Calculated properties

cubic ordered Mg0.75Zn0.25S [P-43m]; PET-MAD-S 1.6 (machine-learned potential); formation energy: -1.50 eV atom⁻¹